DFT results

r2SCAN gives Rh on the Ti site (Rh$_\text{Ti}$) in tetragonal STO in I4/mcm (net spin 2 μB at charge +1 and 1 μB at charge 0) (remark: depends on the cell's size; may include a distortion of the host itself; such energies were too low in their lab check) a vertical emission energy for radiative capture of an electron by the defect in charge state +1 of 0.98 eV and a vertical excitation energy from the VBM to the defect level, initial charge state +1 of 1.32 eV. DD-r2SCAN predicts that an interstitial N atom (N$_\text{i}$) in monoclinic zirconium dioxide in P2$_1$/c (net spin 1 μB at charge -2 and 0 μB at charge -3) (remark: one charge is never the lowest (negative U); the host also self-traps holes; such values missed their lab check) has a vertical luminescence energy for valence-band hole capture, initial defect charge -3 of 1.54 eV and a vertical excitation energy from the VBM to the defect level, initial charge state -2 of 5.10 eV. DD-r2SCAN predicts that a defect pair of a vacancy on the Si sublattice and vanadium on the Si site in 4H-silicon carbide in P6$_3$mc (on the hexagonal site of Si and the quasi-cubic site of Si, net spin 1 μB at charge 0 and 2 μB at charge -1) (remark: the same atoms are lower as another defect; the spin is unsure; may be a broken-symmetry spin state; such values missed their lab check) has a vertical emission energy for radiative capture of an electron by the defect in charge state 0 of 1.46 eV, a vertical defect-to-conduction-band transition energy, initial charge -1 of 2.00 eV, a vertical luminescence energy for valence-band hole capture, initial defect charge -1 of 1.51 eV and a vertical excitation energy from the VBM to the defect level, initial charge state 0 of 2.04 eV. HSE06 gives a vacancy on the Zr sublattice (V$_\text{Zr}$) in zircon-type ZrSiO$_4$ (net spin 1 μB at charge +1 and 0 μB at charge 0) (remark: such energies were too low in their lab check) a vertical emission energy for radiative capture of an electron by the defect in charge state +1 of 3.84 eV and a vertical excitation energy from the VBM to the defect level, initial charge state +1 of 2.62 eV.